First-principles data

According to PBEsol, ZrRh$_{8}$Sb$_{2}$ in Immm has a computed band gap of 0.00 eV.
According to HSE06, Ti$_{8}$MnWCo$_{2}$ in C2/m has a computed band gap of 0.00 eV.
At the PBEsol level, the (0001) face of Ni$_{2}$AuSn$_{2}$Sb$_{2}$ in R$\bar{3}$m (film 8.8 angstroms in thickness) shows a computed band gap of 0.00 eV.
According to HISS+SOC, TiIrZn$_{2}$ in F$\bar{4}$3m has a computed band gap of 0.00 eV.
At the HSE12 level, the (100) face of Sc$_{2}$Se in Pnma (film 10.8 angstroms in thickness) shows a computed band gap of 0.00 eV.
At the HSEsol level, Zr$_{3}$S$_{3}$Se$_{2}$Te in Cm shows a computed band gap of 0.47 eV.
According to HSE06, a (001)-oriented film of RhPt$_{3}$In (~8 Å thick ({110} of the parent tetragonal lattice), outermost In replaced by Ga) has a computed band gap of 0.00 eV.
According to r2SCAN+SOC, the (110) surface of Y5Bi4Se in I4/m (20.6 Å film) has a computed band gap of 0.00 eV.
At the r2SCAN+D3(BJ)-ATM level, the (010) surface of Sr2GeO4 in Fddd (7.8 Å film) shows a computed band gap of 3.03 eV.
At the HSE06 level, Cu$_{2}$SiS$_{3}$ in Imm2 shows a computed band gap of 1.21 eV. Experimentally, Cu2SiS3 (phase not stated) has a band gap of 2.56 eV.
At the HSE03 level, the (110) face of chalcopyrite In$_{0.5}$Ga$_{0.5}$Sb (film 11.2 angstroms in thickness) shows a computed band gap of 0.92 eV. Experiment gives bulk In0.5Ga0.5Sb (alloy, F-43m) a band gap of 0.43 eV.
According to PBEsol, the (100) face of Ru$_{3}$Co$_{3}$Ni$_{2}$Al$_{4}$ in P2/m (film 18.2 angstroms in thickness) has a computed band gap of 0.00 eV.
According to HISS, Nb2Ru3In in P4/mmm has a computed band gap of 0.00 eV.
At the HSE06 level, the (311) face of face-centered cubic platinum (film 5.9 angstroms in thickness) shows a computed band gap of 0.00 eV. Measurements on bulk Pt (Fm-3m) find a band gap of 0 eV (a metal, no gap).
At the mBEEF level, MnAlTe4 in P2/m shows a computed band gap of 0.00 eV.
At the BEEF-vdW level, a (11-20) film of BaYZn2Ge2 (about 8 Å thick (on the ordered crystal's own axes)) shows a computed band gap of 0.00 eV.